Calculations on a Si dangling bond (backed by two Si and one Ge, a centre of the Pb family) with added OH near the interface of SiO$_2$ layer on Si$_{0.5}$Ge$_{0.5}$(001) strained to match silicon in-plane (0.9 Å deep in Si$_{0.5}$Ge$_{0.5}$, measured from interface 1) with r2SCAN (remark: one site in one model; shallow levels aren't counted; a lower structure may be missing; includes a wider rearrangement of the stack) yield a stable charge across the gap of Si0.5Ge0.5 of 0.00 e.